Computed values

Within r2SCAN meta-GGA, the (001) surface plane of ZrTiSb (I4/mmm) is found to have a surface energy of 1.38 J/m2.

Within r2SCAN meta-GGA, LiCu₂S₂ (P3̄m1) is found to have a density of 4.30 g/cm³, an energy above competing phases of 6 meV/atom, a cohesive energy of 3.69 eV/atom and a states at Fermi level of 0.64 per eV per atom.

Within HSE06 hybrid DFT, MgZn2Se3 (Cc) is found to have a calculated band gap of 2.84 eV.

LiCaN (P4₂/mmc) was studied in HSE06 hybrid DFT, where its volume equals 15.2 Å³/atom.

Hf₂TiN₃ (P6₃/mmc) was studied in r2SCAN meta-GGA, where its density equals 11.17 g/cm³, its energy above competing phases equals 133 meV/atom, its cohesive energy equals 7.09 eV/atom and its states at Fermi level equals 0.33 per eV per atom.

La₃AsS₆ (Cmc2₁) was studied in HSE06 hybrid DFT, where its calculated least direct gap equals 2.85 eV and its calculated band gap with spin-orbit coupling equals 2.69 eV.

Within the study of a defect (r²SCAN+rVV10, against HSE06's band edges), an interstitial sodium atom (Naᵢ) in SbAsS₃ (Pnma) is found to have a defect's formation energy in mid-gap, under the growth that favours it of 0.40 eV and an interstitial's formation energy in mid-gap, from its element of -1.95 eV.

The (107) surface plane of Fe₅Ni₂ (I4/mmm) was studied in r2SCAN meta-GGA, where its work function equals 4.85 eV.